BaScAlB2O7 (No. 146) by PBE -> static relative permittivity 6.6
ordered Al0.5Ga0.5N (No. 123) by PBEsol -> static relative permittivity 30.5
SnGeSi8 (P1) by PBEsol (remark: doubtful) -> static relative permittivity 14.7
Na5LiC6 (Imm2) by r2SCAN -> static relative permittivity 7.6